Computed values

Crystal  System  Theory  Remark  Result
amorphous InGaZnO4  In atom (with a share of the trapped electrons; neighbours O at 2.14 and 2.33 Å; nearest metal Zn at 3.24 Å; 2.86 Å from the defect) at interstitial H (charge -1; as a hydroxyl; nearest metals Ga at 2.3 Å, In at 2.8 Å, In at 2.9 Å, In at 3.2 Å and In at 3.3 Å)  HSE06 on r2SCAN geometries  such values missed their lab check, which had only other elements; a learned potential made the glass; it may ionize in a larger cell; metals trap two of the electrons, and in HSE06 such forms are almost never as stable as charge +1  ¹¹⁵In C_Q -377 MHz; η (EFG) 0.76
amorphous In-Zn-O with In:Zn = 2:1  In atom (neighbours O at 2.02, 2.08, 2.16 and 2.18 Å; H at 1.85 Å; nearest metal In at 3.17 Å; 1.85 Å from the defect) at an O vacancy holding one H (charge -1; as H on metal; the missing O was bonded to 3 In; nearest metals In at 1.5 Å, In at 2.1 Å, In at 2.4 Å, Zn at 2.4 Å and In at 3.6 Å)  HSE06 on r2SCAN geometries  such values missed their lab check, which had only other elements; a learned potential made the glass; it may ionize in a larger cell; metals trap two of the electrons, and in HSE06 such forms are almost never as stable as charge +1; includes a lasting rearrangement of the glass  ¹¹⁵In C_Q 236 MHz; η (EFG) 0.69
amorphous In-Zn-O with In:Zn = 5:1  In atom (bonded to 5 O; 3.14 Å from the defect) at an O vacancy holding one H (charge +1; as H on metal; the missing O was bonded to 3 In; nearest metals In at 2.1 Å, In at 2.3 Å, In at 2.5 Å, In at 3.1 Å and In at 3.2 Å)  LAK on r2SCAN geometries  such values missed their lab check, which had only other elements; a learned potential made the glass  ¹¹⁵In C_Q 219 MHz
amorphous oxide with a metal composition of In:Ga:Zn = 10:1:1  In atom (bonded to 5 O; 2.79 Å from the defect) at an O vacancy holding one H (charge -1; as H on metal; the missing O was bonded to 3 In; nearest metals Ga at 1.6 Å, In at 2.1 Å, In at 2.1 Å, In at 2.2 Å and In at 3.9 Å)  DFT (r2SCAN)  such values missed their lab check, which had only other elements; a learned potential made the glass; it may ionize in a larger cell; metals trap two of the electrons, and in HSE06 such forms are almost never as stable as charge +1  ¹¹⁵In C_Q -173 MHz; η (EFG) 0.12
amorphous oxide with a metal composition of In:Ga:Zn = 1:2:1  In atom (bonded to 5 O at 2.05 to 2.28 Å), defect-free, melt-quenched sample 4  HSE06 on r2SCAN geometries  such values missed their lab check, which had only other elements; a learned potential made the glass  ¹¹⁵In C_Q -244 MHz
amorphous oxide with a metal composition of In:Ga:Zn = 2:2:1  In atom (bonded to 5 O at 2.05 to 2.15 Å), defect-free, melt-quenched sample 8  DFT (r2SCAN)  such values missed their lab check, which had only other elements; a learned potential made the glass; the sign means little, as η is near 1  ¹¹⁵In C_Q 214 MHz; η (EFG) 0.93
amorphous oxide with a metal composition of In:Ga:Zn = 2:1:1  In atom (bonded to 5 O and 1 H; to 6 O without the defect; 2.03 Å from the defect) at an O vacancy holding one H (charge -1; as H on metal; the missing O was bonded to 1 In and 2 Ga; nearest metals Ga at 1.8 Å, In at 2.1 Å, Ga at 2.7 Å, In at 3.2 Å and Zn at 3.3 Å)  DFT (r2SCAN)  such values missed their lab check, which had only other elements; a learned potential made the glass; it may ionize in a larger cell; metals trap two of the electrons, and in HSE06 such forms are almost never as stable as charge +1; includes a lasting rearrangement of the glass  ¹¹⁵In C_Q -281 MHz; η (EFG) 0.16
amorphous oxide with a metal composition of In:Ga:Zn = 4:2:3  In atom (bonded to 5 O at 2.05 to 2.24 Å), defect-free, melt-quenched sample 3  HSE06 on r2SCAN geometries  such values missed their lab check, which had only other elements; a learned potential made the glass  ¹¹⁵In C_Q 246 MHz
amorphous In2O3  In atom (bonded to 6 O; 3.60 Å from the defect) at an O vacancy (charge +2; the missing O was bonded to 3 In; nearest metals In at 2.2 Å, In at 2.4 Å, In at 2.6 Å, In at 3.2 Å and In at 3.6 Å)  HSE06 on r2SCAN geometries  such values missed their lab check, which had only other elements; a learned potential made the glass  ¹¹⁵In C_Q 230 MHz
amorphous oxide with a metal composition of In:Ga:Zn = 3:1:2  In atom (bonded to 5 O and 1 H; to 6 O without the defect; 2.06 Å from the defect) at an O vacancy holding one H (charge +1; as H on metal; the missing O was bonded to 2 In, 1 Ga and 1 Zn; nearest metals Zn at 2.0 Å, In at 2.1 Å, Ga at 2.3 Å, In at 2.5 Å and Zn at 3.2 Å)  DFT (r2SCAN)  such values missed their lab check, which had only other elements; a learned potential made the glass  ¹¹⁵In C_Q 293 MHz; η (EFG) 0.21
amorphous In-Ga-O with In:Ga = 3:1  In atom (bonded to 6 O at 2.11 to 2.24 Å), defect-free, melt-quenched sample 4  DFT (r2SCAN)  such values missed their lab check, which had only other elements; a learned potential made the glass  ¹¹⁵In C_Q 166 MHz; η (EFG) 0.85
amorphous In-Ga-Zn oxide (In:Ga:Zn = 5:1:6)  In atom (bonded to 4 O and 1 H; to 5 O without the defect; 2.28 Å from the defect) at an O vacancy holding one H (charge +1; as H on metal; the missing O was bonded to 2 In and 2 Zn; nearest metals Zn at 2.0 Å, In at 2.2 Å, Zn at 2.2 Å, In at 2.3 Å and Ga at 3.7 Å)  LAK on r2SCAN geometries  such values missed their lab check, which had only other elements; a learned potential made the glass  ¹¹⁵In C_Q 239 MHz
amorphous oxide with a metal composition of In:Ga:Zn = 5:1:3  In atom (bonded to 6 O; 3.72 Å from the defect) at interstitial H (charge -1; as H on metal; nearest metals In at 1.9 Å, In at 1.9 Å, In at 2.5 Å, In at 2.8 Å and Zn at 3.3 Å)  DFT (r2SCAN)  such values missed their lab check, which had only other elements; a learned potential made the glass; usually not the lowest form at this charge  ¹¹⁵In C_Q -97 MHz; η (EFG) 0.78
amorphous oxide with a metal composition of In:Ga:Zn = 2:1:3  In atom (bonded to 5 O at 2.03 to 2.36 Å), defect-free, melt-quenched sample 2  DFT (r2SCAN)  such values missed their lab check, which had only other elements; a learned potential made the glass  ¹¹⁵In C_Q -202 MHz; η (EFG) 0.69
amorphous In-Ga-Zn oxide (In:Ga:Zn = 4:1:1)  In atom (bonded to 5 O; to 6 O without the defect; 2.67 Å from the defect) at an O vacancy holding one H (charge -1; as H on metal; the missing O was bonded to 2 In, 1 Ga and 1 Zn; nearest metals Zn at 1.8 Å, In at 1.8 Å, Zn at 2.5 Å, In at 2.7 Å and In at 3.5 Å)  HSE06 on r2SCAN geometries  such values missed their lab check, which had only other elements; a learned potential made the glass; it may ionize in a larger cell; metals trap two of the electrons, and in HSE06 such forms are almost never as stable as charge +1  ¹¹⁵In C_Q 216 MHz
amorphous oxide with a metal composition of In:Ga:Zn = 3:1:1  In atom (bonded to 6 O; to 5 O without the defect; 2.65 Å from the defect) at interstitial H (charge -1; as a hydroxyl; nearest metals Zn at 2.5 Å, Ga at 2.5 Å, Zn at 2.5 Å, In at 2.6 Å and In at 2.8 Å)  LAK on r2SCAN geometries  such values missed their lab check, which had only other elements; a learned potential made the glass; it may ionize in a larger cell; metals trap two of the electrons, and in HSE06 such forms are almost never as stable as charge +1; includes a lasting rearrangement of the glass; the sign means little, as η is near 1  ¹¹⁵In C_Q -188 MHz